First-principles data

LDA gives As at the S position (As_{S}) (site 2 of 3) in ordered SiS1.5Se0.5 (Cm, no. 8) (sublattice concentration 1/24) (remark: doubtful: it includes the strain energy of another functional's geometry) a substitution energy of 2.29 eV.
r2SCAN+rVV10 gives Co at the Ni position (Co_{Ni}) in YNi4Zn8 (C2/m, no. 12) (sublattice concentration 1/8) a substitution energy of 0.76 eV.
r²SCAN gives Se at the N position (Se_{N}) in epsilon-tricobalt nitride (sublattice concentration 1/6) (remark: doubtful) a substitution energy of 2.03 eV.
SOGGA predicts that Ga at the Ge position (Ga_{Ge}) in L12 Ni3Ge (sublattice concentration 1/8) has a substitution energy of 0.14 eV.
r2SCAN+SOC gives F at the C position (F_{C}) in CV2 (P-3m1, no. 164) (sublattice concentration 1/9) a substitution energy of -0.20 eV.
LDA gives Ga at the Al position (Ga_{Al}) in Sc2ZnAl2 (P4/mbm, no. 127) (sublattice concentration 1/16) (remark: doubtful: it includes the strain energy of another functional's geometry) a substitution energy of -0.44 eV.
PBEsol gives Cr at the Fe position (Cr_{Fe}) in Heusler FeCo2Ge (Fm-3m, no. 225) (sublattice concentration 1/8) a substitution energy of 0.08 eV.
r²SCAN gives Ni at the Mo position (Ni_{Mo}) in A15 trimolybdenum silicide (sublattice concentration 1/24) a substitution energy of 1.33 eV.
MS-PBEl gives B substituting for C in C (P6/mmm) (1 in 36) (remark: doubtful: it includes the strain energy of another functional's geometry) a substitution energy of 1.04 eV.
AM05 predicts that Au at the Ni position (Au_{Ni}) in Hf2ZrNi (P4/mmm, no. 123) (sublattice concentration 1/8) (remark: doubtful: it includes the strain energy of another functional's geometry) has a substitution energy of 0.00 eV.
r²SCAN gives In at the Ge position (In_{Ge}) (site 4 of 8) in SnGe8C (Cm, no. 8) (sublattice concentration 1/24) a substitution energy of 0.70 eV.
SevenNet-0 (machine-learned potential) predicts that Zn at the Cu position (Zn_{Cu}) in stannite-type Cu2HgGeS4 (sublattice concentration 1/8) has a substitution energy of -0.62 eV.
HSE06 predicts that La at the Ba position (La_{Ba}) in Ba2ScPd4Sb3 (C222, no. 21) (sublattice concentration 1/6) has a substitution energy of -0.77 eV.
PET-OMat-S (machine-learned potential) predicts that Pb at the Al position (Pb_{Al}) in MnAl12 (Im-3, no. 204) (sublattice concentration 1/24) has a substitution energy of 1.66 eV.
HSE06 gives Ti at the Hf position (Ti_{Hf}) (site 2 of 2) in Hf5NbN6 (R32, no. 155) (sublattice concentration 1/20) (remark: doubtful: it includes the strain energy of another functional's geometry) a substitution energy of 0.32 eV.
PBEsol predicts that Y substituting for Ba in BaMn2As2 (I4/mmm) (1 in 5) has a substitution energy of 1.21 eV.
MACE-MPA-0 (machine-learned potential) predicts that I substituting for S (site 5 of 10) in Ta2NbMo2S10 (P1) (1 in 20) (remark: doubtful: it includes the strain energy of another functional's geometry) has a substitution energy of 0.77 eV.
PBEsol gives S at the Se position (S_{Se}) in In2GaTe2Se (C2, no. 5) (sublattice concentration 1/5) a substitution energy of 0.04 eV.
SevenNet-l3i5 (machine-learned potential) predicts that Sn at the P position (Sn_{P}) in thallium(I) phosphate (P6_3, no. 173) (sublattice concentration 1/4) has a substitution energy of 5.08 eV.
PET-MAD-S 1.6 (machine-learned potential) predicts that Pb substituting for Sn in V3Sn (P4/mmm) (1 in 8) has a substitution energy of 1.24 eV.
HSE06 predicts that Pb at the Ni position (Pb_{Ni}) in PdNiGe (P4/nmm, no. 129) (sublattice concentration 1/8) has a substitution energy of 4.65 eV.
HSE06 predicts that Cl at the O position (Cl_{O}) (site 4 of 4) in Na4CoO4 (P-1, no. 2) (sublattice concentration 1/16) (remark: not the ground state) has a substitution energy of -0.25 eV.
HSE06 gives As at the Se position (As_{Se}) (site 4 of 6) in TeSe3O (P1, no. 1) (sublattice concentration 1/18) (remark: doubtful: it includes the strain energy of another functional's geometry) a substitution energy of 1.63 eV.
AM05 predicts that Sn substituting for Rh in Rh (Fm-3m) (1 in 27) (remark: doubtful: it includes the strain energy of another functional's geometry) has a substitution energy of -0.44 eV.